Simulation summary

Crystal; System; Method; Remark; Result
In-Ga-Zn oxide (amorphous, 1:1:4 metal atomic ratio); "O atom (bonded to 4 Zn; 3.41 Å from the defect) at an O vacancy with one H 2.1 Å away (charge -1; as H on metal; the missing O was bonded to 1 Ga and 2 Zn; the metals nearest to the vacant site are Ga at 1.5 Å, Zn at 1.6 Å, Zn at 1.9 Å, Ga at 3.3 Å and Zn at 3.4 Å)"; HSE06 on r²SCAN geometries; "such values missed their lab check; a learned potential made the glass; it may ionize in a larger cell; metals trap two of the electrons, and in HSE06 such forms are almost never as stable as charge +1"; ¹⁷O quadrupolar coupling constant C_Q 1.52 MHz
Ga₂O₃ with an amorphous structure; "O atom (bonded to 3 Ga; 3.89 Å from the defect) at an O vacancy (charge +2; the missing O was bonded to 3 Ga; nearest metals Ga at 1.9 Å, Ga at 2.4 Å, Ga at 2.7 Å, Ga at 3.0 Å and Ga at 3.2 Å)"; HSE06 on r²SCAN geometries; "such values missed their lab check; a learned potential made the glass"; ¹⁷O quadrupolar coupling constant C_Q 6.28 MHz
In-Ga-Zn oxide (amorphous, 3:2:1 metal atomic ratio); O atom (bonded to 1 In and 2 Ga at 1.84 to 2.06 Å), defect-free, melt-quenched sample 6; r2SCAN; "such values missed their lab check; a learned potential made the glass"; "¹⁷O quadrupolar coupling constant C_Q 5.60 MHz; η_Q 0.46"
amorphous In-Ga oxide (In:Ga = 2:1); O atom (bonded to 2 In and 1 Ga at 1.87 to 2.11 Å), defect-free, quenched sample 6; r2SCAN; "such values missed their lab check; a learned potential made the glass"; "¹⁷O quadrupolar coupling constant C_Q 4.55 MHz; η_Q 0.68"
In-Ga-Zn oxide (amorphous, 5:1:3 metal atomic ratio); "O atom (bonded to 2 In and 2 Zn; 3.49 Å from the defect) at an O vacancy holding one H (charge -1; as H on metal; the missing O was bonded to 2 In, 1 Ga and 1 Zn; nearest metals Ga at 1.8 Å, In at 2.1 Å, In at 2.2 Å, Zn at 2.2 Å and In at 3.5 Å)"; HSE06 on r²SCAN geometries; "such values missed their lab check; a learned potential made the glass; it may ionize in a larger cell; metals trap two of the electrons, and in HSE06 such forms are almost never as stable as charge +1"; ¹⁷O quadrupolar coupling constant C_Q -3.30 MHz
amorphous In-Ga-Zn oxide (In:Ga:Zn = 3:1:2); "O atom (bonded to 1 In, 1 Ga and 1 Zn; to 1 In, 1 Ga and 2 Zn without the defect; 3.16 Å from the defect) at interstitial H (charge -1; as H on metal; nearest metals Ga at 1.7 Å, In at 1.9 Å, In at 2.3 Å, Zn at 3.2 Å and Ga at 3.5 Å)"; LAK on r²SCAN geometries; "such values missed their lab check; a learned potential made the glass; usually not the lowest form at this charge; the sign means little, as η is near 1"; ¹⁷O quadrupolar coupling constant C_Q 4.07 MHz
amorphous oxide of Ga and Zn in the atomic ratio 1:1; "O atom (bonded to 1 Ga and 3 Zn; 3.92 Å from the defect) at an O vacancy (charge 0; the missing O was bonded to 1 Ga and 2 Zn; nearest metals Ga at 1.5 Å, Zn at 1.6 Å, Zn at 1.7 Å, Zn at 3.5 Å and Zn at 3.6 Å)"; HSE06 on r²SCAN geometries; "such values missed their lab check; a learned potential made the glass"; ¹⁷O quadrupolar coupling constant C_Q -2.64 MHz
amorphous oxide of Ga and Zn in the atomic ratio 2:1; O atom (bonded to 1 Ga and 2 Zn at 1.81 to 2.01 Å), defect-free, melt-quenched sample 4; HSE06 on r²SCAN geometries; "such values missed their lab check; a learned potential made the glass"; ¹⁷O quadrupolar coupling constant C_Q 5.59 MHz
In-Ga-Zn oxide (amorphous, 1:3:6 metal atomic ratio); "O atom (bonded to 1 Ga and 3 Zn; 3.44 Å from the defect) at interstitial H (charge +1; as a hydroxyl; nearest metals Zn at 2.3 Å, Zn at 2.4 Å, Zn at 2.8 Å, Zn at 2.9 Å and In at 2.9 Å)"; LAK on r²SCAN geometries; "such values missed their lab check; a learned potential made the glass"; ¹⁷O quadrupolar coupling constant C_Q -2.04 MHz
amorphous oxide of In and Ga in the atomic ratio 1:5; "O atom (bonded to 3 Ga; 3.91 Å from the defect) at an O vacancy (charge +2; the missing O was bonded to 3 Ga; nearest metals Ga at 1.8 Å, Ga at 2.3 Å, Ga at 2.4 Å, Ga at 2.5 Å and In at 3.5 Å)"; r2SCAN; "such values missed their lab check; a learned potential made the glass; the sign means little, as η is near 1"; "¹⁷O quadrupolar coupling constant C_Q 4.52 MHz; η_Q 0.94"
amorphous oxide of In and Ga in the atomic ratio 1:1; "O atom (bonded to 3 In; 3.32 Å from the defect) at an O vacancy with one H 4.3 Å away (charge -1; as H on metal; the missing O was bonded to 1 In and 2 Ga; the metals nearest to the vacant site are Ga at 1.6 Å, Ga at 1.7 Å, In at 1.8 Å, Ga at 2.7 Å and Ga at 4.2 Å)"; HSE06 on r²SCAN geometries; "such values missed their lab check; a learned potential made the glass; metals trap two of the electrons, and in HSE06 such forms are almost never as stable as charge +1"; ¹⁷O quadrupolar coupling constant C_Q 4.86 MHz
amorphous oxide of In and Ga in the atomic ratio 1:2; O atom (bonded to 3 Ga at 1.84 to 2.10 Å), defect-free, melt-quenched sample 5; r2SCAN; "such values missed their lab check; a learned potential made the glass"; "¹⁷O quadrupolar coupling constant C_Q 5.24 MHz; η_Q 0.58"
amorphous oxide of In and Zn in the atomic ratio 1:2; "O atom (bonded to 1 In and 3 Zn; 3.54 Å from the defect) at interstitial H (charge -1; as a hydroxyl; nearest metals In at 2.5 Å, In at 2.6 Å, In at 2.8 Å, In at 2.9 Å and In at 3.3 Å)"; r2SCAN; "such values missed their lab check; a learned potential made the glass; metals trap two of the electrons, and in HSE06 such forms are almost never as stable as charge +1; includes a lasting rearrangement of the glass"; "¹⁷O quadrupolar coupling constant C_Q -2.54 MHz; η_Q 0.07"
amorphous oxide of In and Zn in the atomic ratio 5:1; "O atom (bonded to 4 In; 3.91 Å from the defect) at an O vacancy (charge +2; the missing O was bonded to 3 In and 1 Zn; nearest metals Zn at 2.1 Å, In at 2.4 Å, In at 2.5 Å, In at 2.6 Å and In at 3.1 Å)"; r2SCAN; "such values missed their lab check; a learned potential made the glass; the sign means little, as η is near 1"; "¹⁷O quadrupolar coupling constant C_Q 1.16 MHz; η_Q 0.96"
amorphous oxide of Ga and Zn in the atomic ratio 5:1; "O atom (bonded to 3 Ga; 2.97 Å from the defect) at an O vacancy (charge 0; the missing O was bonded to 2 Ga and 1 Zn; nearest metals Ga at 1.4 Å, Ga at 1.6 Å, Zn at 2.3 Å, Ga at 2.8 Å and Ga at 3.2 Å)"; LAK on r²SCAN geometries; "such values missed their lab check; a learned potential made the glass"; ¹⁷O quadrupolar coupling constant C_Q 4.58 MHz
amorphous oxide of In and Zn in the atomic ratio 1:1; "O atom (bonded to 2 In and 2 Zn; 3.18 Å from the defect) at an O vacancy holding two H (charge +2; as one H on metal and a hydroxyl; the missing O was bonded to 3 In and 1 Zn; nearest metals Zn at 1.8 Å, In at 2.2 Å, In at 2.3 Å, In at 2.8 Å and In at 3.0 Å)"; HSE06 on r²SCAN geometries; "such values missed their lab check; a learned potential made the glass"; ¹⁷O quadrupolar coupling constant C_Q 4.84 MHz
low-density amorphous InGaZnO₄ (5.53 g/cm³); "O atom (bonded to 1 In, 1 Ga and 1 Zn; to 1 In, 1 Ga and 2 Zn without the defect; 2.25 Å from the defect) at an O vacancy (charge +2; the missing O was bonded to 1 In, 1 Ga and 2 Zn; nearest metals Zn at 1.5 Å, Ga at 2.3 Å, In at 2.4 Å, Ga at 3.2 Å and Zn at 3.3 Å)"; LAK on r²SCAN geometries; "such values missed their lab check; a learned potential made the glass"; ¹⁷O quadrupolar coupling constant C_Q 3.55 MHz
In-Ga-Zn oxide (amorphous, 2:1:3 metal atomic ratio); "O atom (bonded to 2 In and 2 Zn; 3.60 Å from the defect) at an O vacancy (charge +2; the missing O was bonded to 3 In and 1 Zn; nearest metals Zn at 2.1 Å, In at 2.2 Å, In at 2.4 Å, In at 2.6 Å and In at 3.5 Å)"; HSE06 on r²SCAN geometries; "such values missed their lab check; a learned potential made the glass; includes a lasting rearrangement of the glass; the sign means little, as η is near 1"; ¹⁷O quadrupolar coupling constant C_Q -2.85 MHz
amorphous In-Zn oxide (In:Zn = 2:1); O atom (bonded to 3 In and 1 Zn at 1.95 to 2.26 Å), defect-free, quenched sample 5; r2SCAN; "such values missed their lab check; a learned potential made the glass"; "¹⁷O quadrupolar coupling constant C_Q -2.14 MHz; η_Q 0.69"
In-Ga-Zn oxide (amorphous, 2:1:2 metal atomic ratio); "O atom (bonded to 2 In and 1 Zn; to 3 In and 1 Zn without the defect; 3.35 Å from the defect) at an O vacancy (charge 0; the missing O was bonded to 2 In, 1 Ga and 1 Zn; nearest metals Zn at 1.5 Å, Ga at 1.6 Å, In at 2.7 Å, In at 2.7 Å and Zn at 3.2 Å)"; r2SCAN; "such values missed their lab check; a learned potential made the glass"; "¹⁷O quadrupolar coupling constant C_Q 5.07 MHz; η_Q 0.37"
In-Ga-Zn oxide (amorphous, 1:4:1 metal atomic ratio); "O atom (bonded to 1 In, 1 Ga and 1 Zn; 3.39 Å from the defect) at an O vacancy (charge +2; the missing O was bonded to 3 Ga; nearest metals Ga at 1.7 Å, Ga at 2.3 Å, Ga at 2.3 Å, Ga at 3.4 Å and Ga at 3.6 Å)"; LAK on r²SCAN geometries; "such values missed their lab check; a learned potential made the glass"; ¹⁷O quadrupolar coupling constant C_Q 4.62 MHz
In-Ga-Zn oxide (amorphous, 1:1:2 metal atomic ratio); "O atom (bonded to 2 In and 2 Zn; 2.86 Å from the defect) at an O vacancy (charge 0; the missing O was bonded to 2 In, 1 Ga and 1 Zn; nearest metals Ga at 1.6 Å, In at 1.9 Å, Zn at 2.3 Å, In at 2.7 Å and Ga at 3.0 Å)"; r2SCAN; "such values missed their lab check; a learned potential made the glass; includes a lasting rearrangement of the glass"; "¹⁷O quadrupolar coupling constant C_Q 1.83 MHz; η_Q 0.23"
amorphous oxide of Ga and Zn in the atomic ratio 1:5; O atom (bonded to 1 Ga and 2 Zn at 1.84 to 1.96 Å) (the lower in coupling of 2 such), defect-free, melt-quenched sample 4; r2SCAN; "such values missed their lab check; a learned potential made the glass"; "¹⁷O quadrupolar coupling constant C_Q 2.65 MHz; η_Q 0.24"
amorphous In-Zn oxide (In:Zn = 1:3); "O atom (bonded to 3 In and 1 Zn; 2.36 Å from the defect) at an O vacancy (charge +2; the missing O was bonded to 2 In and 1 Zn; nearest metals In at 2.4 Å, In at 2.4 Å, Zn at 2.7 Å, Zn at 3.0 Å and Zn at 3.4 Å)"; LAK on r²SCAN geometries; "such values missed their lab check; a learned potential made the glass"; ¹⁷O quadrupolar coupling constant C_Q 3.52 MHz
amorphous In-Ga-Zn oxide (In:Ga:Zn = 4:1:1); "O atom (bonded to 3 In and 1 Zn; 2.67 Å from the defect) at an O vacancy (charge +2; the missing O was bonded to 4 In; nearest metals In at 2.2 Å, In at 2.5 Å, In at 2.5 Å, In at 2.6 Å and In at 3.1 Å)"; HSE06 on r²SCAN geometries; "such values missed their lab check; a learned potential made the glass"; ¹⁷O quadrupolar coupling constant C_Q -2.36 MHz
amorphous In-Ga-Zn oxide (In:Ga:Zn = 3:1:1); "O atom (bonded to 3 In and 1 Zn; 3.61 Å from the defect) at interstitial H (charge -1; as a hydroxyl; nearest metals Zn at 2.4 Å, In at 2.6 Å, Ga at 2.6 Å, In at 2.7 Å and In at 2.9 Å)"; HSE06 on r²SCAN geometries; "such values missed their lab check; a learned potential made the glass; metals trap two of the electrons, and in HSE06 such forms are almost never as stable as charge +1; includes a lasting rearrangement of the glass"; ¹⁷O quadrupolar coupling constant C_Q 1.38 MHz
In-Ga-Zn oxide (amorphous, 1:3:2 metal atomic ratio); "O atom (bonded to 2 Ga and 1 Zn; 3.56 Å from the defect) at an O vacancy holding one H (charge +1; as H on metal; the missing O was bonded to 3 Ga; nearest metals Ga at 1.8 Å, Ga at 1.8 Å, Ga at 3.3 Å, Ga at 3.4 Å and Ga at 3.4 Å)"; r2SCAN; "such values missed their lab check; a learned potential made the glass"; "¹⁷O quadrupolar coupling constant C_Q 4.08 MHz; η_Q 0.63"
amorphous oxide of In and Zn in the atomic ratio 1:5; O atom (bonded to 2 In and 1 Zn at 1.94 to 2.17 Å), defect-free, melt-quenched sample 5; r2SCAN; "such values missed their lab check; a learned potential made the glass"; "¹⁷O quadrupolar coupling constant C_Q 3.81 MHz; η_Q 0.26"
amorphous In-Ga-Zn oxide (In:Ga:Zn = 1:2:1); "O atom (bonded to 2 In and 2 Ga; 3.54 Å from the defect) at an O vacancy holding two H (charge +2; as one H on metal and a hydroxyl; the missing O was bonded to 2 In, 1 Ga and 1 Zn; nearest metals Zn at 2.0 Å, In at 2.2 Å, In at 2.3 Å, Ga at 2.5 Å and In at 3.4 Å)"; LAK on r²SCAN geometries; "such values missed their lab check; a learned potential made the glass"; ¹⁷O quadrupolar coupling constant C_Q 1.95 MHz
amorphous oxide of Ga and Zn in the atomic ratio 1:2; "O atom (bonded to 1 Ga and 3 Zn; to 1 Ga and 2 Zn without the defect; 3.00 Å from the defect) at interstitial H (charge -1; as H on metal; nearest metals Ga at 1.5 Å, Ga at 2.6 Å, Zn at 2.9 Å, Zn at 3.0 Å and Ga at 3.1 Å)"; LAK on r²SCAN geometries; "such values missed their lab check; a learned potential made the glass; usually not the lowest form at this charge; includes a lasting rearrangement of the glass"; ¹⁷O quadrupolar coupling constant C_Q -2.85 MHz